Calculated properties

Within DFT (r2SCAN), HgCu₂GeS₂Te₂ (C2) is found to have a bulk modulus of 61 GPa.
Within PET-OMat-S (machine-learned potential), TiMnRhSi (F-43m) is found to have a bulk modulus of 205 GPa.
ordered Ga₀.₅Al₀.₅BN₂ (Pm) was studied in PET-OMat-S (machine-learned potential), where its bulk modulus equals 244 GPa.
SnGeSb2S5 (R3m) was studied in r2SCAN+rVV10, where its bulk modulus equals 29 GPa.